First-principles data

With r2SCAN + Landauer transport, we obtain for the asymmetric 46.8° grain boundary (1 -12 8)/(14 -3 2) (Σ19) in fluorite CoSi2 (remark: this method missed its lab check on pure metals' clean boundaries; a lower structure may exist; may depend on the cell's size; may not be converged) a specific resistance (resistance × area) of 1.91 fΩ m², a 1 − T̄ for electrons incident from the (1 1̄2 8) grain (T̄ = mean transmission probability) of 60.4 %, a 1 − T̄ for electrons incident from the (14 3̄ 2) grain (T̄ = mean transmission probability) of 60.2 % and a specific Landauer conductance (per unit area) of 0.3162 ×10¹⁵ S/m². Calculations on the aqueous half-reaction [Ru(SO4)(H2O)5]⁺ + e⁻ ⇌ [Ru(SO4)(H2O)5] (ligand, in any protonation state: sulfate) with r2SCAN-D4/SMD//B3LYP-D4 with 12 explicit outer waters (remark: the method's mean absolute error on like measurements is 0.30 V; a structure keeps a stray imaginary mode) yield a standard redox potential (vs. SHE) of -0.24 V. With ωB97M-V//ωB97X-D3(BJ), we obtain for the gas-phase dissociative ionization e⁻ + ZnH(hmds) → ZnH + hmds⁺ (rearranged) + 2 e⁻ (hmds: bis(trimethylsilyl)amido) (remark: not checked against measurements) a 0 K thermochemical threshold energy of 9.60 eV. With LAK + Boltzmann transport with a constant mean free path, we obtain for hexagonal LaZn₅ (P6/mmm) (r²SCAN geometry) (remark: not checked against measurements) a [ρ(B) − ρ(0)]/ρ(0) (orbital, B ⊥ J, mean of three axes, Bλ = 100 T nm) of 1.7 %, a [ρ(B) − ρ(0)]/ρ(0) (orbital, B ⊥ J, mean of three axes, Bλ = 1000 T nm) of 39 %, an orbital Δρ∥/ρ0 averaged over three axes at Bℓ = 100 T·nm of 0.76 % and an orbital Δρ∥/ρ0 averaged over three axes at Bℓ = 1000 T·nm of 15 %. With transition-state theory on rev-vdW-DF2//r2SCAN+rVV10, we obtain for the reaction Ru(C5H5)* + H2 → RuH(C5H5)* + H* (with that H on an atom that held the fragment) on TiN(111), with a full layer of O in the places of the next N, and H on one O in three, carrying the product of O-H* + RuCp2 → O-Ru(C5H5)* + CpH (lateral cell area 0.93 nm², under 10 Pa of gas) (remark: not checked against measurements; the product can fall back, so it assumes a further step that takes 1 s) a lg(r_net / s⁻¹) per site, competing pathways excluded, T = 150 °C of -17.4, a lg(r_net / s⁻¹) per site, competing pathways excluded, T = 250 °C of -16.1, a lg(r_net / s⁻¹) per site, competing pathways excluded, T = 350 °C of -15.3 and a lg(r_net / s⁻¹) per site, competing pathways excluded, T = 450 °C of -14.7. With a collision-limit estimate on PBE0-D3(BJ), we obtain for the gas-phase reaction ZrCp2(OMe)2 → ZrCp2(OMe) + OMe (remark: not checked against measurements) a log10 of an upper bound on the high-pressure rate constant in s⁻¹ at 200 °C of -21.8, a log10 of an upper bound on the high-pressure rate constant in s⁻¹ at 300 °C of -14.7 and a log10 of an upper bound on the high-pressure rate constant in s⁻¹ at 400 °C of -9.7. Calculations on the activated complex in the gas-phase addition reaction between MoO₂F₂ and H₂ that gives Mo(OH)₂F₂ (via the spin-singlet route) with ωB97X-D3(BJ) yield a magnitude of the imaginary wavenumber of 1921 1/cm, a Mo–H bond length (additional bond between the reactants) of 2.40 Å, a Mo-H Mayer bond order (extra bond between the reactants) of 0.18 and a net Hirshfeld charge on the first reactant moiety of -0.10 e. With B2GP-PLYP-D3(BJ)//ωB97X-D3(BJ), we obtain for gaseous RuFCl2 (name: dichlorofluororuthenium) (remark: not checked against measurements; an electronic state is unsure; a ground state's spin is unsure) an adiabatic ionization potential of 9.63 eV. Calculations on ZnMe2 adsorbed on Si(100)-(2×1), with one H on each dimer atom (coverage 0.85 per nm², intact) with r2SCAN+rVV10 (remark: at best metastable, as a reacted form is lower in r2SCAN+rVV10) yield a shortest adsorbate-surface Zn(ads)···H(surf) contact (non-bonded) of 2.44 Å. Calculations on the Ti–I pair (neutral atoms, isolated) (lowest-energy electronic solution found, classical scattering integral over the repulsive part of the pair potential, energy as ECM) with scalar-relativistic r2SCAN (remark: not checked against measurements) yield a transport cross section at 100 eV of 4.85 Å², a transport cross section at 300 eV of 2.93 Å², a transport cross section at 1000 eV of 1.48 Å² and a transport cross section at 3000 eV of 0.756 Å². With scalar-relativistic r2SCAN, we obtain for the Sc–Zr pair (neutral atoms, isolated) (lowest electronic state identified) an energy spacing of the two most stable electronic configurations identified at an interatomic distance of 1.6 Å of 0.29 eV, an energy spacing of the two most stable electronic configurations identified at an interatomic distance of 1.8 Å of 0.25 eV, an energy spacing of the two most stable electronic configurations identified at an interatomic distance of 2 Å of 0.17 eV and an energy spacing of the two most stable electronic configurations identified at an interatomic distance of 2.2 Å of 0.01 eV. Calculations on an O atom (bonded to 1 In, 1 Ga and 1 Zn; 2.49 Å from the defect) at an O vacancy holding one H (charge +1; as H on metal; the missing O was bonded to 2 In, 1 Ga and 1 Zn; nearest metals Zn at 2.1 Å, Ga at 2.2 Å, In at 2.6 Å, In at 2.7 Å and Ga at 3.3 Å) in a-InGaZnO₄ (low density, 4.75 g/cc) with r²SCAN (remark: such values missed their lab check; a learned potential made the glass; the sign means little, as η is near 1) yield a C_Q (e²qQ/h) of ¹⁷O of 4.66 MHz and an asymmetry parameter of the nuclear quadrupole interaction of 0.98. With unimolecular rate theory on PBE0-D3(BJ), we obtain for gaseous RuH2(PF3)4 (10 Pa in 100 Pa N₂) (remark: the same calculation in ωB97M-V missed its lab check on main-group rates) a log10(k_max / s⁻¹) for total one-step unimolecular decomposition at 100 °C, with k_max an upper bound of -5.5, a log10(k_max / s⁻¹) for total one-step unimolecular decomposition at 200 °C, with k_max an upper bound of -0.8, a log10(k_max / s⁻¹) for total one-step unimolecular decomposition at 300 °C, with k_max an upper bound of 2.3, a log10(k_max / s⁻¹) for total one-step unimolecular decomposition at 400 °C, with k_max an upper bound of 4.6 and a temperature giving an upper bound of 0.01 s⁻¹ on the total first-order rate constant for one-step unimolecular decomposition of 170 °C. Calculations on HCOOH adsorbed on NH₂/NH-terminated amorphous Si₃N₄ (4.3 NH₂/nm², 4.3 NH/nm²) (1.16 nm² supercell) with transition-state theory on optB88-vdW//r2SCAN+rVV10 (remark: not checked against measurements; one patch of a glass that a learned potential made; the slab has a lower form) yield an Arrhenius activation energy of molecular desorption at 250 °C of 0.95 eV, a 150 °C rate constant for desorption as the intact molecule, as log10(k/s⁻¹) of 6.2, a 250 °C rate constant for desorption as the intact molecule, as log10(k/s⁻¹) of 8.4, a 350 °C rate constant for desorption as the intact molecule, as log10(k/s⁻¹) of 9.8 and a 450 °C rate constant for desorption as the intact molecule, as log10(k/s⁻¹) of 10.9. Calculations on MoOCl₄* → MoOCl₃* + Cl* on O-precovered, Si-terminated tetragonal MoSi₂(112) (12.1 O/nm²) (surface cell area 1.24 nm²) with rev-vdW-DF2 (remark: this method puts whole depositions too far uphill; the surface itself rearranges; an adsorbed state may be short-lived; it may split as it lands; the layer has a lower arrangement that the search missed; may include a further rebuilding of the surface; the products may have a lower form, or attract) yield an energy of reaction with all species adsorbed separately of 0.46 eV. With HSE06 + Boltzmann transport with a constant mean free path, we obtain for C11b tungsten disilicide (r²SCAN geometry) (remark: not checked against measurements) a [ρ(B) − ρ(0)]/ρ(0) (orbital, B ⊥ J, mean of three axes, Bλ = 100 T nm) of 0.41 %, a [ρ(B) − ρ(0)]/ρ(0) (orbital, B ⊥ J, mean of three axes, Bλ = 1000 T nm) of 27 %, an orbital Δρ∥/ρ0 averaged over three axes at Bℓ = 100 T·nm of 0.010 % and an orbital Δρ∥/ρ0 averaged over three axes at Bℓ = 1000 T·nm of 0.44 %. With scalar-relativistic PBE0, we obtain for the Al–Au pair (neutral atoms, isolated) (lowest-energy state found, with respect to the isolated atoms) (remark: not checked against measurements) a pair potential V(r) at r = 2 Å of -2.293 eV. Calculations on a shorted FeCAP made of (001)-oriented Pca21 Hf₀.₅Zr₀.₅O₂ and Mo(110) electrodes (8-cation-layer monodomain film, cation-ordered, sharp interfaces, bcc Mo electrodes strained to the film lattice, 1/2 excess F per terminal cation at the top interface, P referenced to cubic fluorite and directed away from the top electrode) with RPBE on r2SCAN+rVV10 geometries (remark: not checked against measurements) yield a normal component of the electric field within the film (negative if directed against the polarisation) of 0.6 MV/cm. Calculations on a single F-for-O substitution in an amorphous oxide with cation composition In:Ga:Zn = 10:1:1 (charge -1, as a fluoride ion, with two electrons trapped near it, with F bonded to In at 2.21 Å, In at 2.32 Å, In at 2.35 Å) with r²SCAN (remark: a learned potential made the glass; in a larger cell the conduction band may take its electrons) yield a harmonic wavenumber of the highest localised defect vibration (host immobilised) of 325 1/cm and a Bader charge q_Bader of that F of -0.80 e. Calculations on an H atom (neighbours Zn at 1.61 Å (which has 3 O), Zn at 1.65 Å (3 O); nearest O at 2.27 and 2.34 Å) at interstitial H (charge -1; as H on metal; nearest metals Zn at 1.6 Å, Zn at 1.7 Å, In at 2.7 Å, Zn at 2.7 Å and In at 2.8 Å) in non-crystalline In-Zn oxide of metal composition In:Zn = 1:3 with LAK on r2SCAN geometries (remark: such values missed their lab check, which had only other elements; a learned potential made the glass; usually not the lowest form at this charge) yield a ²H quadrupole coupling constant C_Q of 0.058 MHz and an asymmetry parameter of the nuclear quadrupole interaction of 0.78. With r2SCAN+rVV10, we obtain for orthorhombic HfO₂ (Pbcn, nonpolar) doped with 12.5 cation% Al and 6.25 anion% F (0 GPa, Hf₂₈Al₄O₆₀F₄ quasirandom supercell, single configuration) (remark: not checked against measurements) a calculated Eg (counting any defect levels) of 5.27 eV. Calculations on an O atom (bonded to 2 Si of the surface) of adsorbed atomic O on clean NiSi(010) surface (indexed in Pnma with b as the shortest axis) (areal coverage of 0.89 per square nanometer) with r2SCAN+rVV10 (remark: the thin slab distorts; the surface is metastable, as it has a lower form; a bond of the surface opens) yield a d_min(O_ads–Si_surf) of 1.70 Å, a max. O-Si bond length (adsorbate-substrate) of 1.71 Å and a z − z(top heavy atom of the adsorbate-free surface) of 1.1 Å. Calculations on the reaction C3H8(g) → CH(CH3)2* + H* (dissociative adsorption; CH(CH3)2 goes to the Al rest atom and H to the Al adatom) at an adatom and the nearest rest atom (bare Al and bare Al) on clean AlN(0001)-2×2 with Al adatoms (1.00 nm² cell) with r2SCAN+rVV10 (remark: this method missed its lab check on barriers) yield an energy barrier measured from the adsorbed state of 1.04 eV, an ETS − E(separated reactants) of 0.74 eV, a reverse activation energy of 1.25 eV and an overall energy barrier (largest rise from any state to a later one) of 1.04 eV. Calculations on Cu (fcc) sigma-9 (114)[11̄0] symmetric tilt boundary containing Cl (substitutional at a Cu site 1.0 Å from the GB plane, one solute per 1.08 nm²) with r²SCAN (remark: this method missed its lab check) yield an E_seg vs. substitutional solute in bulk Cu (E_seg < 0: segregation favored) of -0.46 eV.